DFT results

Calculations on diffusion of Zn within the plane of the Σ3 (111)/[1-10] symmetric tilt GB of FCC Rh with r²SCAN (remark: this method missed its lab check) yield a diffusion barrier of the Zn_RhV_Rh pair along [1-10] of 1.62 eV and a diffusion barrier of the Zn_RhV_Rh pair along [11-2] of 1.62 eV.